DFT results

According to r²SCAN, SrWO$_2$N (P1) has a states at Fermi level with spin-orbit coupling of 0.17 per eV per atom. At the r²SCAN level, Y$_2$PtAgGa$_4$ (Amm2) shows a states at Fermi level with spin-orbit coupling of 0.26 per eV per atom. According to r²SCAN, Sc4OsHg3 (P4/mmm) has a states at Fermi level with spin-orbit coupling of 0.67 per eV per atom. According to r²SCAN+rVV10, BiSb$_9$ (Cm) has a states at Fermi level with spin-orbit coupling of 0.03 per eV per atom. According to r²SCAN+rVV10, RbPu$_3$I$_8$ (R$\bar{3}$m) has a states at Fermi level with spin-orbit coupling of 0.98 per eV per atom. At the r²SCAN+rVV10 level, IrTe$_2$S$_6$ (C2/m) shows a states at Fermi level with spin-orbit coupling of 0.21 per eV per atom. At the r²SCAN level, HfCuZn11 (C2/m) shows a states at Fermi level with spin-orbit coupling of 0.19 per eV per atom and a cohesive energy with spin-orbit coupling of 2.14 eV/atom. At the r²SCAN level, Hf$_5$In$_2$C$_3$ (R$\bar{3}$m) shows a states at Fermi level with spin-orbit coupling of 0.22 per eV per atom. According to r²SCAN, Mg6RuTe2 (P-62m) has a states at Fermi level with spin-orbit coupling of 0.20 per eV per atom. At the r²SCAN level, La$_3$InSn$_3$ (C2/m) shows a states at Fermi level with spin-orbit coupling of 0.71 per eV per atom. At the r²SCAN level, Ir3S4 (C2/m) shows a states at Fermi level with spin-orbit coupling of 0.18 per eV per atom and a cohesive energy with spin-orbit coupling of 4.88 eV/atom. At the r²SCAN level, Ni3Rh2Pt4 (C2/m) shows a states at Fermi level with spin-orbit coupling of 1.02 per eV per atom and a cohesive energy with spin-orbit coupling of 5.04 eV/atom. At the r²SCAN+rVV10 level, La$_4$IrPtSe$_2$ (P2/m) shows a states at Fermi level with spin-orbit coupling of 0.71 per eV per atom. At the r²SCAN level, Zr$_2$PdSb$_3$ (P$\bar{4}$m2) shows a states at Fermi level with spin-orbit coupling of 0.43 per eV per atom. At the r²SCAN level, Pd$_3$PtB (Imma) shows a states at Fermi level with spin-orbit coupling of 0.34 per eV per atom. At the r²SCAN level, BaPdPt$_2$Ga$_4$ (R$\bar{3}$m) shows a states at Fermi level with spin-orbit coupling of 0.27 per eV per atom. At the r²SCAN level, AgIn$_6$Sn (P$\bar{1}$) shows a states at Fermi level with spin-orbit coupling of 0.41 per eV per atom. According to r²SCAN, NiGeTe (Pmn2$_1$) has a states at Fermi level with spin-orbit coupling of 0.40 per eV per atom. According to r²SCAN, La$_6$Mg$_5$Bi (Cmmm) has a states at Fermi level with spin-orbit coupling of 0.78 per eV per atom. At the r²SCAN level, Ta$_2$AuC (R$\bar{3}$m) shows a states at Fermi level with spin-orbit coupling of 0.48 per eV per atom. At the r²SCAN level, Hf4AlP (I422) shows a states at Fermi level with spin-orbit coupling of 0.34 per eV per atom and a cohesive energy with spin-orbit coupling of 5.93 eV/atom. At the r²SCAN level, YAgSn (P4/nmm) shows a states at Fermi level with spin-orbit coupling of 0.22 per eV per atom. At the r²SCAN+rVV10 level, Ba$_3$Sc$_2$Bi$_4$ (C2/m) shows a states at Fermi level with spin-orbit coupling of 0.26 per eV per atom. According to r²SCAN+rVV10, RbCuPuTeSe$_2$ (P2$_1$/m) has a states at Fermi level with spin-orbit coupling of 0.53 per eV per atom.